Relaxed structures from a DFT study of Al on S's site in free-standing monolayer 1T-HfS2

They can include metastable forms and reference structures, such as a clean host or a free molecule. Learned potentials proposed many of the starting structures, and made any amorphous part.

A slab (AlHf36S71, charge -1), relaxed in r2SCAN+rVV10:
108
Lattice="21.7999 0 0 -10.8999 18.8793 0 0 0 19" pbc="T T F"
S -0.002 4.279 7.607
S 1.756 1.026 7.822
S 20.04 1.026 7.823
S 3.703 4.29 7.807
S 18.096 4.289 7.808
S -1.867 7.411 7.825
S 1.866 7.412 7.825
S 5.443 1.062 7.895
S 9.081 1.071 7.946
S 12.717 1.071 7.947
S 16.355 1.062 7.898
S -0.001 10.525 7.92
S 10.899 16.635 7.872
S -7.287 16.747 7.949
S 7.266 4.217 7.955
S 10.899 4.221 7.983
S 14.531 4.217 7.956
S 5.457 7.366 7.951
S 9.08 7.355 8.011
S 12.718 7.355 8.011
S 16.342 7.365 7.951
S -3.664 10.508 7.964
S 3.663 10.508 7.966
S 7.278 10.484 8.023
S 10.899 10.48 8.045
S 14.521 10.483 8.021
S -5.469 13.627 7.981
S -1.827 13.649 7.956
S 1.826 13.649 7.957
S 5.468 13.628 7.984
S 9.089 13.607 8.011
S 12.709 13.608 8.009
S 7.285 16.748 7.951
S -3.64 16.786 7.95
S 0 16.793 7.96
S 3.639 16.786 7.952
Hf -1.852 3.222 8.981
Hf 1.851 3.223 8.98
Hf 0 6.309 9.138
Hf 10.9 18.645 9.131
Hf 3.636 0.011 9.315
Hf 18.163 0.011 9.318
Hf -3.604 6.323 9.348
Hf 3.603 6.321 9.347
Hf -1.803 9.443 9.342
Hf 1.802 9.442 9.343
Hf 7.26 0.016 9.365
Hf 10.899 0.016 9.391
Hf 14.538 0.016 9.368
Hf 5.446 3.163 9.358
Hf 9.078 3.167 9.404
Hf 12.72 3.166 9.405
Hf 16.353 3.163 9.358
Hf 7.243 6.304 9.431
Hf 10.899 6.299 9.45
Hf 14.556 6.304 9.431
Hf -5.429 9.427 9.434
Hf 5.428 9.426 9.436
Hf -3.623 12.585 9.413
Hf -0.001 12.594 9.392
Hf 3.622 12.585 9.415
Hf -9.036 15.66 9.443
Hf -5.437 15.737 9.387
Hf -1.815 15.742 9.398
Hf 1.814 15.742 9.399
Hf 5.436 15.737 9.39
Hf 9.034 15.66 9.443
Hf 9.077 9.429 9.476
Hf 12.722 9.429 9.476
Hf -7.244 12.552 9.455
Hf 7.242 12.552 9.457
Hf 10.899 12.56 9.487
S 3.468 2.167 10.648
S 18.329 2.166 10.65
S -1.697 5.165 10.71
S 1.696 5.164 10.71
S -0.001 8.326 10.725
S -9.155 17.908 10.742
S 9.154 17.908 10.743
S 7.22 2.117 10.81
S 10.899 2.108 10.833
S 14.578 2.118 10.811
S 5.383 5.234 10.817
S 16.416 5.234 10.816
S -3.578 8.376 10.819
S 3.578 8.376 10.82
S -1.804 11.528 10.831
S 1.803 11.528 10.833
S -3.636 14.71 10.838
S -0.001 14.704 10.833
S 3.634 14.71 10.839
S -5.495 17.878 10.801
S -1.835 17.858 10.827
S 1.833 17.858 10.828
S 5.494 17.878 10.804
S 9.064 5.239 10.872
S 12.735 5.239 10.872
S 7.236 8.381 10.89
S 10.9 8.383 10.907
S 14.564 8.382 10.889
S -5.426 11.541 10.889
S 5.426 11.541 10.89
S 9.069 11.538 10.92
S 12.732 11.539 10.919
S -7.248 14.712 10.876
S 7.248 14.712 10.878
S 10.9 14.707 10.876
Al -0.001 3.565 11.393

A slab (AlHf36S71, charge -1, net moment 2 μB), relaxed in HSE06:
108
Lattice="21.8967 0 0 -10.9484 18.9631 0 0 0 19" pbc="T T F"
S 1.87 1.026 7.777
S 5.484 1.048 7.815
S 9.124 1.05 7.832
S 12.771 1.049 7.831
S 16.413 1.047 7.814
S 20.026 1.026 7.778
S 3.637 4.207 7.782
S 7.295 4.21 7.82
S 10.947 4.211 7.827
S 14.599 4.21 7.819
S 18.259 4.206 7.779
S -0.001 4.267 7.777
S -1.824 7.386 7.814
S 1.825 7.385 7.816
S 5.468 7.374 7.821
S 9.121 7.374 7.821
S 12.774 7.374 7.821
S 16.427 7.375 7.819
S -3.647 10.538 7.832
S 0 10.539 7.836
S 3.647 10.538 7.832
S 7.295 10.537 7.828
S 10.948 10.537 7.822
S 14.6 10.537 7.828
S -5.47 13.696 7.832
S -1.824 13.696 7.842
S 1.824 13.695 7.841
S 5.47 13.695 7.832
S 9.121 13.7 7.82
S 12.775 13.7 7.821
S -7.289 16.85 7.815
S -3.646 16.854 7.836
S 0 16.855 7.841
S 3.646 16.854 7.835
S 7.289 16.85 7.815
S 10.948 16.872 7.783
Hf 3.631 0.01 9.249
Hf 0 0.073 9.214
Hf -1.764 3.124 9.209
Hf 1.765 3.125 9.209
Hf 5.426 3.155 9.237
Hf 16.47 3.156 9.234
Hf -3.622 6.282 9.234
Hf 3.62 6.282 9.238
Hf 7.284 6.313 9.246
Hf 14.611 6.313 9.245
Hf 10.948 12.659 9.247
Hf -9.144 15.847 9.236
Hf 9.143 15.847 9.236
Hf 7.287 0.007 9.268
Hf 10.948 0.005 9.272
Hf 14.609 0.007 9.267
Hf 18.265 0.011 9.251
Hf 9.109 3.159 9.258
Hf 12.787 3.159 9.257
Hf -0.001 6.299 9.25
Hf 10.948 6.317 9.252
Hf -5.467 9.47 9.259
Hf -1.826 9.467 9.268
Hf 1.824 9.467 9.268
Hf 5.466 9.47 9.259
Hf 9.12 9.483 9.252
Hf 12.776 9.484 9.253
Hf -3.654 12.639 9.273
Hf -0.001 12.637 9.274
Hf 3.653 12.64 9.273
Hf -7.305 12.655 9.259
Hf 7.305 12.655 9.259
Hf -5.486 15.809 9.268
Hf -1.829 15.805 9.274
Hf 1.829 15.805 9.274
Hf 5.486 15.809 9.267
S 3.627 2.104 10.678
S 7.286 2.115 10.687
S 10.948 2.114 10.693
S 14.611 2.115 10.685
S 18.268 2.105 10.678
S -1.813 5.249 10.677
S 1.811 5.248 10.679
S 5.461 5.259 10.678
S 9.118 5.27 10.686
S 12.778 5.27 10.686
S 16.436 5.259 10.675
S -3.65 8.411 10.686
S 0 8.424 10.694
S 3.649 8.412 10.687
S 7.298 8.422 10.687
S 10.947 8.428 10.686
S 14.597 8.422 10.687
S -5.481 11.585 10.694
S -1.827 11.585 10.703
S 1.827 11.585 10.703
S 5.48 11.585 10.694
S 9.128 11.591 10.687
S 12.767 11.591 10.687
S -3.653 14.748 10.703
S 0 14.749 10.706
S 3.653 14.748 10.702
S -7.313 14.757 10.687
S 7.312 14.757 10.686
S 10.948 14.765 10.677
S -9.132 17.929 10.679
S -5.477 17.911 10.694
S -1.826 17.913 10.703
S 1.826 17.913 10.702
S 5.476 17.911 10.694
S 9.132 17.93 10.68
Al -0.001 2.104 11.223

A slab (AlHf36S71, charge -1), relaxed in HSE06:
108
Lattice="21.8967 0 0 -10.9484 18.9631 0 0 0 19" pbc="T T F"
S 1.856 1.003 7.807
S 5.481 1.041 7.83
S 9.126 1.048 7.844
S 12.772 1.048 7.845
S 16.416 1.041 7.834
S 20.04 1.006 7.812
S 3.648 4.213 7.779
S 7.301 4.214 7.829
S 10.949 4.215 7.84
S 14.597 4.214 7.832
S 18.251 4.211 7.786
S -0.003 4.272 7.767
S -1.829 7.387 7.831
S 1.827 7.388 7.83
S 5.47 7.378 7.838
S 9.124 7.38 7.841
S 12.774 7.38 7.842
S 16.428 7.377 7.841
S -3.648 10.539 7.859
S -0.001 10.538 7.86
S 3.648 10.539 7.858
S 7.296 10.541 7.857
S 10.949 10.545 7.854
S 14.601 10.541 7.858
S -5.472 13.696 7.864
S -1.825 13.692 7.867
S 1.825 13.692 7.867
S 5.472 13.697 7.864
S 9.123 13.708 7.863
S 12.774 13.708 7.862
S -7.293 16.846 7.85
S -3.649 16.847 7.859
S 0 16.85 7.86
S 3.649 16.848 7.86
S 7.293 16.848 7.852
S 10.948 16.895 7.853
Hf -1.776 3.118 9.193
Hf 1.778 3.12 9.178
Hf 5.433 3.153 9.241
Hf 16.465 3.153 9.245
Hf 3.624 6.286 9.249
Hf 3.633 0.009 9.281
Hf 7.289 0.004 9.28
Hf 10.948 0.003 9.285
Hf 14.608 0.005 9.282
Hf 18.264 0.009 9.286
Hf -0.001 0.098 9.322
Hf 9.112 3.16 9.268
Hf 12.786 3.16 9.27
Hf -3.624 6.284 9.252
Hf 0 6.294 9.25
Hf 7.287 6.314 9.261
Hf 10.949 6.32 9.27
Hf 14.61 6.314 9.263
Hf -5.469 9.474 9.286
Hf -1.824 9.467 9.292
Hf 1.824 9.467 9.291
Hf 5.469 9.474 9.284
Hf 9.121 9.487 9.279
Hf 12.776 9.487 9.28
Hf -3.655 12.639 9.302
Hf 0 12.636 9.3
Hf 3.654 12.639 9.302
Hf -7.309 12.662 9.294
Hf 7.309 12.662 9.294
Hf 10.948 12.665 9.285
Hf -5.489 15.808 9.301
Hf -1.829 15.803 9.296
Hf 1.829 15.803 9.296
Hf 5.489 15.808 9.302
Hf -9.149 15.861 9.286
Hf 9.149 15.861 9.286
S 3.628 2.121 10.683
S 7.287 2.117 10.695
S 10.948 2.114 10.705
S 14.608 2.117 10.698
S 18.264 2.119 10.69
S -1.805 5.229 10.684
S 1.806 5.225 10.679
S 5.461 5.257 10.687
S 9.119 5.268 10.701
S 12.778 5.268 10.702
S 16.435 5.257 10.69
S -3.648 8.404 10.708
S 0 8.412 10.71
S 3.648 8.403 10.706
S 7.299 8.419 10.709
S 10.948 8.425 10.709
S 14.597 8.419 10.711
S -5.478 11.581 10.724
S -1.826 11.581 10.729
S 1.826 11.581 10.729
S 5.477 11.581 10.724
S 9.128 11.589 10.721
S 12.769 11.589 10.721
S -3.649 14.748 10.731
S 0 14.749 10.729
S 3.649 14.748 10.731
S -7.305 14.754 10.726
S 7.305 14.753 10.727
S 10.949 14.764 10.726
S -9.104 17.93 10.734
S -5.468 17.916 10.719
S -1.825 17.915 10.719
S 1.824 17.915 10.72
S 5.467 17.915 10.722
S 9.105 17.928 10.736
Al 0.001 2.124 11.233

A slab (AlHf36S71, charge -2, net moment 1 μB), relaxed in r2SCAN+rVV10:
108
Lattice="21.7999 0 0 -10.8999 18.8793 0 0 0 19" pbc="T T F"
S 1.841 1.034 7.812
S 19.956 1.033 7.81
S 0 4.225 7.81
S 3.668 4.216 7.827
S 18.13 4.216 7.83
S 10.899 16.74 7.828
S 5.464 1.052 7.867
S 9.087 1.054 7.902
S 12.712 1.053 7.897
S 16.334 1.052 7.875
S 7.273 4.199 7.9
S 10.899 4.2 7.914
S 14.525 4.198 7.903
S 5.455 7.347 7.905
S 9.085 7.343 7.914
S 12.713 7.344 7.921
S 16.342 7.347 7.901
S -1.828 7.354 7.874
S 1.826 7.354 7.868
S -3.64 10.49 7.9
S -0.002 10.493 7.892
S 3.639 10.49 7.899
S 7.269 10.486 7.915
S 10.899 10.486 7.917
S 14.528 10.486 7.914
S -5.453 13.629 7.903
S -1.819 13.634 7.897
S 1.817 13.635 7.905
S 5.451 13.628 7.897
S 9.081 13.627 7.906
S 12.716 13.626 7.899
S -7.263 16.767 7.87
S -3.631 16.78 7.89
S 0 16.783 7.9
S 3.628 16.78 7.893
S 7.261 16.766 7.871
Hf 1.833 3.155 9.187
Hf 19.97 3.155 9.189
Hf 10.901 18.861 9.186
Hf 3.636 -0.001 9.294
Hf 7.265 0.003 9.327
Hf 10.899 0.001 9.346
Hf 14.536 0.002 9.331
Hf 5.434 3.143 9.323
Hf 9.076 3.147 9.348
Hf 12.723 3.146 9.349
Hf 16.368 3.141 9.326
Hf -3.62 6.28 9.326
Hf 0.002 6.297 9.295
Hf 3.621 6.28 9.324
Hf 7.261 6.291 9.347
Hf 14.538 6.29 9.348
Hf -5.447 9.434 9.349
Hf -1.817 9.436 9.33
Hf 1.82 9.438 9.33
Hf 5.447 9.433 9.349
Hf -7.271 12.592 9.348
Hf -3.634 12.586 9.346
Hf 0.002 12.584 9.34
Hf 3.636 12.585 9.347
Hf 10.898 12.592 9.348
Hf -9.088 15.749 9.324
Hf -5.453 15.734 9.327
Hf -1.817 15.734 9.339
Hf 1.819 15.733 9.34
Hf 5.453 15.731 9.331
Hf 9.088 15.75 9.326
Hf 7.263 18.876 9.296
Hf 10.898 6.292 9.361
Hf 9.081 9.44 9.361
Hf 12.716 9.44 9.362
Hf 7.27 12.592 9.35
S 3.591 2.096 10.724
S 18.211 2.095 10.725
S -1.792 5.208 10.726
S 1.795 5.207 10.721
S -9.103 17.869 10.725
S 9.105 17.869 10.722
S 7.253 2.096 10.777
S 10.901 2.096 10.787
S 14.55 2.096 10.779
S 5.435 5.235 10.776
S 9.078 5.24 10.792
S 12.724 5.241 10.798
S 16.368 5.234 10.771
S -3.623 8.378 10.778
S 0.001 8.375 10.761
S 3.627 8.378 10.778
S 7.261 8.387 10.797
S 10.902 8.39 10.804
S 14.54 8.387 10.795
S -5.447 11.538 10.789
S -1.814 11.531 10.776
S 1.817 11.532 10.785
S 5.45 11.537 10.785
S 9.085 11.545 10.8
S 12.718 11.544 10.792
S -7.271 14.697 10.777
S -3.637 14.688 10.779
S 0.002 14.684 10.781
S 3.638 14.687 10.782
S 7.275 14.697 10.779
S 10.901 14.702 10.774
S -5.462 17.838 10.756
S -1.821 17.832 10.782
S 1.823 17.832 10.777
S 5.464 17.838 10.764
Al 0.001 2.098 11.19

A slab (AlHf36S71, charge -2, net moment 3 μB), relaxed in r2SCAN+rVV10:
108
Lattice="21.7999 0 0 -10.8999 18.8793 0 0 0 19" pbc="T T F"
S 1.841 1.034 7.816
S 19.959 1.033 7.808
S 0.002 4.226 7.805
S 3.666 4.217 7.828
S 18.132 4.216 7.827
S 10.898 16.743 7.828
S 5.463 1.052 7.869
S 9.086 1.053 7.901
S 12.713 1.052 7.897
S 16.337 1.051 7.872
S 7.273 4.198 7.896
S 10.899 4.2 7.91
S 14.527 4.198 7.895
S 5.455 7.346 7.902
S 9.085 7.343 7.911
S 12.715 7.343 7.916
S 16.344 7.347 7.897
S -1.825 7.353 7.873
S 1.826 7.352 7.869
S -3.638 10.491 7.896
S -0.001 10.493 7.891
S 3.639 10.49 7.896
S 7.269 10.487 7.91
S 10.9 10.487 7.91
S 14.529 10.487 7.91
S -5.452 13.631 7.902
S -1.818 13.634 7.899
S 1.818 13.635 7.903
S 5.451 13.63 7.897
S 9.083 13.629 7.902
S 12.717 13.629 7.898
S -7.262 16.769 7.868
S -3.631 16.781 7.891
S 0 16.784 7.897
S 3.63 16.78 7.89
S 7.262 16.769 7.868
Hf 1.828 3.153 9.194
Hf 19.976 3.151 9.192
Hf 10.9 18.866 9.195
Hf 3.632 0.001 9.297
Hf 7.262 0.004 9.329
Hf 10.901 0.003 9.344
Hf 14.539 0.004 9.329
Hf 18.17 0.002 9.296
Hf 5.429 3.141 9.322
Hf 9.076 3.147 9.344
Hf 12.727 3.147 9.344
Hf 16.374 3.141 9.321
Hf -3.617 6.275 9.321
Hf 0 6.289 9.296
Hf 3.619 6.277 9.322
Hf 7.26 6.288 9.342
Hf 14.542 6.288 9.342
Hf -5.445 9.431 9.345
Hf -1.817 9.433 9.329
Hf 1.818 9.433 9.329
Hf 5.447 9.432 9.345
Hf -7.27 12.592 9.345
Hf -3.635 12.584 9.344
Hf 0.001 12.583 9.339
Hf 3.636 12.585 9.344
Hf 7.271 12.593 9.345
Hf 10.901 12.594 9.343
Hf -5.455 15.735 9.33
Hf -1.818 15.734 9.339
Hf 1.82 15.734 9.338
Hf 5.457 15.736 9.329
Hf -9.089 15.753 9.323
Hf 9.09 15.753 9.323
Hf 10.901 6.291 9.354
Hf 9.083 9.44 9.354
Hf 12.719 9.44 9.354
S 3.593 2.096 10.73
S 18.209 2.095 10.729
S -1.794 5.208 10.728
S 1.797 5.208 10.725
S -9.102 17.866 10.729
S 9.105 17.866 10.725
S 7.254 2.095 10.775
S 10.901 2.096 10.785
S 14.55 2.095 10.774
S 5.435 5.234 10.772
S 9.079 5.24 10.787
S 12.725 5.24 10.791
S 16.369 5.233 10.766
S -3.622 8.377 10.774
S 0.001 8.373 10.762
S 3.626 8.378 10.775
S 7.262 8.386 10.792
S 10.902 8.389 10.797
S 14.54 8.385 10.792
S -5.448 11.537 10.785
S -1.814 11.531 10.774
S 1.817 11.531 10.778
S 5.451 11.537 10.781
S 9.085 11.544 10.791
S 12.718 11.543 10.787
S -7.271 14.696 10.775
S -3.636 14.686 10.78
S 0.002 14.683 10.779
S 3.639 14.686 10.78
S 7.274 14.696 10.775
S 10.901 14.701 10.774
S -5.461 17.837 10.757
S -1.821 17.832 10.779
S 1.824 17.831 10.774
S 5.465 17.838 10.76
Al -0.002 2.1 11.195

A slab (AlHf36S71, charge -2, net moment 5 μB), relaxed in r2SCAN+rVV10:
108
Lattice="21.7999 0 0 -10.8999 18.8793 0 0 0 19" pbc="T T F"
S 1.834 1.039 7.807
S 19.969 1.038 7.808
S 0.002 4.21 7.809
S 5.467 1.052 7.888
S 9.089 1.056 7.92
S 12.712 1.055 7.919
S 16.337 1.053 7.885
S 3.686 4.223 7.855
S 7.28 4.201 7.925
S 10.901 4.202 7.944
S 14.524 4.201 7.924
S 18.119 4.223 7.855
S 5.464 7.349 7.923
S 9.09 7.345 7.946
S 12.715 7.344 7.944
S 16.341 7.348 7.924
S -1.828 7.351 7.883
S 1.831 7.352 7.884
S -3.642 10.49 7.92
S 0.003 10.493 7.913
S 3.645 10.489 7.922
S 7.275 10.486 7.948
S 10.902 10.484 7.95
S 14.529 10.486 7.947
S -5.453 13.627 7.923
S -1.818 13.634 7.92
S 1.821 13.633 7.919
S 5.457 13.626 7.925
S 9.085 13.622 7.93
S 12.719 13.623 7.931
S 10.902 16.72 7.861
S -7.262 16.765 7.893
S -3.629 16.779 7.918
S 0.001 16.783 7.921
S 3.632 16.777 7.915
S 7.266 16.764 7.891
Hf 1.85 3.161 9.177
Hf 19.955 3.161 9.176
Hf 10.903 18.844 9.176
Hf 7.269 0.001 9.35
Hf 14.536 0.001 9.346
Hf 5.444 3.14 9.348
Hf 16.36 3.14 9.347
Hf -3.622 6.287 9.347
Hf 0.002 6.295 9.308
Hf 3.628 6.287 9.345
Hf -1.816 9.436 9.344
Hf 1.82 9.437 9.346
Hf -7.259 18.875 9.315
Hf 7.265 18.876 9.312
Hf 10.902 0.002 9.368
Hf 9.08 3.147 9.375
Hf 12.724 3.147 9.373
Hf 7.266 6.289 9.376
Hf 10.903 6.29 9.389
Hf 14.539 6.29 9.376
Hf -5.447 9.433 9.374
Hf 5.452 9.433 9.377
Hf 9.086 9.438 9.392
Hf 12.721 9.439 9.392
Hf -7.268 12.59 9.38
Hf -3.634 12.584 9.369
Hf 0.001 12.585 9.359
Hf 3.638 12.584 9.369
Hf 7.274 12.589 9.381
Hf 10.903 12.59 9.382
Hf -9.081 15.743 9.356
Hf -5.45 15.731 9.352
Hf -1.815 15.732 9.361
Hf 1.819 15.732 9.36
Hf 5.454 15.732 9.351
Hf 9.086 15.743 9.354
S 3.586 2.097 10.737
S 18.221 2.097 10.736
S -1.787 5.197 10.734
S 1.794 5.198 10.735
S -9.105 17.876 10.739
S 9.112 17.876 10.739
S 7.255 2.091 10.796
S 10.904 2.093 10.814
S 14.551 2.09 10.793
S 5.433 5.231 10.798
S 9.081 5.238 10.827
S 12.726 5.237 10.825
S 16.374 5.23 10.8
S -3.616 8.378 10.793
S 0.003 8.369 10.774
S 3.623 8.377 10.794
S 7.263 8.385 10.826
S 10.903 8.388 10.83
S 14.545 8.385 10.826
S -5.443 11.535 10.818
S -1.81 11.527 10.802
S 1.816 11.527 10.801
S 5.45 11.536 10.819
S 9.086 11.542 10.83
S 12.721 11.542 10.832
S -7.265 14.699 10.802
S -3.634 14.688 10.804
S 0.003 14.682 10.798
S 3.64 14.688 10.802
S 7.272 14.699 10.8
S 10.903 14.706 10.805
S -5.463 17.839 10.784
S -1.821 17.83 10.803
S 1.828 17.83 10.803
S 5.468 17.839 10.779
Al 0.004 2.091 11.193

A slab (AlHf36S71, charge -2, net moment 1 μB), relaxed in HSE06:
108
Lattice="21.8967 0 0 -10.9484 18.9631 0 0 0 19" pbc="T T F"
S 1.866 1.028 7.778
S 5.484 1.049 7.808
S 16.411 1.049 7.814
S 20.027 1.026 7.776
S 9.124 1.051 7.827
S 12.771 1.051 7.823
S 3.635 4.206 7.782
S 7.296 4.212 7.815
S 10.947 4.212 7.828
S 14.599 4.21 7.818
S 18.258 4.207 7.783
S 0 4.268 7.774
S -1.827 7.387 7.814
S 1.826 7.387 7.806
S 5.467 7.374 7.819
S 9.121 7.374 7.814
S 12.772 7.374 7.824
S 16.425 7.374 7.817
S -3.648 10.538 7.825
S -0.002 10.539 7.832
S 3.648 10.538 7.819
S 7.294 10.537 7.827
S 10.947 10.536 7.816
S 14.599 10.537 7.828
S -5.472 13.696 7.828
S -1.824 13.695 7.828
S 1.822 13.697 7.835
S 5.47 13.695 7.818
S 9.119 13.701 7.819
S 12.773 13.699 7.814
S 7.289 16.849 7.807
S -7.291 16.85 7.809
S -3.648 16.855 7.83
S 0 16.855 7.829
S 3.645 16.855 7.831
S 10.948 16.875 7.785
Hf 3.635 0.009 9.247
Hf 18.26 0.004 9.249
Hf 0 0.073 9.222
Hf -1.766 3.126 9.208
Hf 1.766 3.127 9.211
Hf 5.431 3.159 9.235
Hf 16.464 3.154 9.24
Hf -3.623 6.287 9.239
Hf 0.004 6.308 9.248
Hf 3.625 6.289 9.236
Hf 7.287 6.318 9.248
Hf 14.608 6.314 9.25
Hf 10.943 12.654 9.247
Hf -9.146 15.842 9.236
Hf 9.14 15.844 9.236
Hf 7.292 0.006 9.261
Hf 10.949 0.002 9.268
Hf 14.607 0.003 9.265
Hf 9.11 3.161 9.258
Hf 12.783 3.158 9.26
Hf 10.944 6.32 9.257
Hf -5.468 9.473 9.259
Hf -1.823 9.472 9.265
Hf 1.83 9.475 9.264
Hf 5.468 9.474 9.258
Hf 9.117 9.484 9.255
Hf 12.771 9.485 9.256
Hf -3.65 12.641 9.269
Hf 0.005 12.638 9.268
Hf 3.655 12.64 9.268
Hf -7.307 12.654 9.257
Hf 7.303 12.654 9.258
Hf -5.483 15.807 9.262
Hf -1.825 15.804 9.267
Hf 1.831 15.802 9.268
Hf 5.483 15.802 9.264
S 3.629 2.104 10.68
S 7.287 2.113 10.685
S 10.949 2.112 10.698
S 14.613 2.114 10.687
S 18.272 2.103 10.679
S -1.808 5.249 10.679
S 1.811 5.249 10.676
S 5.461 5.26 10.684
S 9.12 5.269 10.689
S 12.778 5.27 10.695
S 16.437 5.259 10.679
S -3.648 8.412 10.687
S 0.002 8.427 10.697
S 3.651 8.412 10.685
S 7.298 8.423 10.697
S 10.95 8.428 10.689
S 14.598 8.423 10.693
S -5.478 11.586 10.698
S -1.825 11.585 10.7
S 1.828 11.586 10.709
S 5.481 11.585 10.693
S 9.128 11.592 10.697
S 12.77 11.591 10.688
S -3.651 14.749 10.703
S 0.002 14.749 10.701
S 3.654 14.748 10.707
S -7.31 14.756 10.685
S 7.314 14.756 10.685
S 10.948 14.765 10.682
S -9.127 17.928 10.682
S -5.474 17.91 10.69
S -1.825 17.912 10.705
S 1.828 17.912 10.7
S 5.476 17.909 10.698
S 9.129 17.928 10.68
Al 0.001 2.103 11.226

A slab (AlHf36S71, charge +2, net moment 1 μB), relaxed in HSE06:
108
Lattice="21.8967 0 0 -10.9484 18.9631 0 0 0 19" pbc="T T F"
S 1.879 1.022 7.645
S 20.054 1.113 7.81
S -0.06 4.199 7.81
S 3.794 4.273 7.792
S 10.969 16.701 7.792
S 5.553 1.087 7.875
S 18.099 4.299 7.893
S 1.843 7.382 7.947
S -7.289 16.771 7.875
S 7.301 16.836 7.948
S 9.159 1.082 8.028
S 16.388 1.092 7.986
S 7.357 4.242 8.027
S -1.875 7.385 7.985
S 5.517 7.38 8.035
S -0.003 10.534 8.008
S 3.674 10.529 8.029
S 12.777 13.631 8.027
S -5.481 13.651 8.028
S -1.822 13.681 8.024
S 1.835 13.69 8.028
S 5.492 13.677 8.029
S 9.14 13.656 8.035
S -3.623 16.841 7.971
S 0.014 16.861 8.024
S 3.649 16.859 8.009
S 12.772 1.083 8.056
S 10.955 4.238 8.109
S 14.568 4.243 8.091
S 9.144 7.376 8.122
S 12.764 7.38 8.148
S 16.382 7.385 8.091
S -3.676 10.521 8.055
S 7.326 10.519 8.08
S 10.957 10.516 8.122
S 14.58 10.517 8.109
Hf 1.927 3.217 8.913
Hf 10.951 18.847 8.913
Hf 19.868 3.278 9.108
Hf -7.246 18.933 9.122
Hf 5.544 3.176 9.342
Hf -0.003 6.33 9.322
Hf 12.794 15.734 9.342
Hf 7.289 18.961 9.323
Hf 3.663 6.349 9.396
Hf -1.816 9.492 9.439
Hf 1.826 9.485 9.418
Hf -5.445 15.787 9.389
Hf -1.809 15.793 9.438
Hf 5.471 15.8 9.419
Hf 9.107 15.777 9.396
Hf -3.621 18.945 9.389
Hf 3.645 18.95 9.44
Hf 9.143 3.154 9.516
Hf 12.753 3.162 9.531
Hf 16.346 3.155 9.488
Hf 7.312 6.334 9.525
Hf -3.683 6.389 9.487
Hf -5.486 9.498 9.53
Hf 5.481 9.487 9.485
Hf -7.284 12.629 9.516
Hf -3.636 12.639 9.467
Hf 0.009 12.641 9.457
Hf 3.652 12.64 9.462
Hf 7.297 12.633 9.485
Hf 10.944 12.624 9.525
Hf 1.83 15.795 9.457
Hf 0.009 18.953 9.467
Hf 10.948 6.325 9.585
Hf 14.581 6.331 9.574
Hf 9.128 9.479 9.56
Hf 12.77 9.48 9.585
S 3.488 2.065 10.644
S 1.794 5.069 10.636
S 9.28 18.035 10.637
S -9.168 18.07 10.643
S 18.369 2.13 10.736
S -1.784 5.15 10.736
S -5.554 17.955 10.732
S 7.232 2.085 10.847
S 5.415 5.204 10.841
S 0.013 8.352 10.825
S -7.314 14.818 10.848
S 10.974 14.832 10.841
S 5.546 17.937 10.826
S 10.94 2.08 10.944
S 14.622 2.079 10.927
S 16.46 5.246 10.929
S -3.613 8.421 10.926
S 3.622 8.376 10.867
S -5.455 11.609 10.943
S -1.811 11.573 10.89
S 1.828 11.561 10.879
S 5.47 11.59 10.913
S 0.002 14.747 10.885
S -3.662 14.772 10.867
S 3.675 14.76 10.879
S 7.331 14.799 10.867
S -1.852 17.909 10.867
S 1.845 17.905 10.891
S 9.095 5.244 10.97
S 12.776 5.247 10.997
S 7.27 8.42 10.958
S 10.939 8.433 11.011
S 14.617 8.436 10.996
S 9.116 11.617 10.958
S 12.779 11.625 10.97
Al 1.21 1.407 11.355
